[r2SCAN] NpPS4 (space group I41/acd), neptunium-237 Mössbauer spectra: mean isomer shift δ with respect to NpAl2 = 30 mm/s
[r2SCAN] CrNp8S17 (space group C2/m), neptunium-237 Mössbauer spectra: mean isomer shift δ with respect to NpAl2 = 4 mm/s
[r²SCAN+rVV10] Np2H2I3Cl (space group P3m1), neptunium-237 Mössbauer spectra: mean isomer shift δ with respect to NpAl2 = 29 mm/s
[r2SCAN] Rb3Np2O5F2 (space group Cmmm), neptunium-237 Mössbauer spectra: mean isomer shift δ with respect to NpAl2 = -22 mm/s
[r2SCAN] Tl6NpCl12 (space group P-1), neptunium-237 Mössbauer spectra: mean isomer shift δ with respect to NpAl2 = -4 mm/s
[r2SCAN] Th3NpN6 (space group R-3), neptunium-237 Mössbauer spectra: mean isomer shift δ with respect to NpAl2 = -49 mm/s
[r2SCAN] NpB2C (space group R-3m), 237Np Mössbauer spectrum: mean isomer shift δ with respect to NpAl2 = 7 mm/s